DFT (PBE) predicts that cubic ordered MgHf₀.₅Ti₀.₅O₃ [Fm3̄m] (remark: doubtful) has a hole effective mass mh* harmonically averaged over directions of 1.547 m0.
r2SCAN meta-GGA gives a sheet of Bi₃SbTe₆ (-1.2% biaxial strain in its plane) an electron affinity χ of 3.99 eV.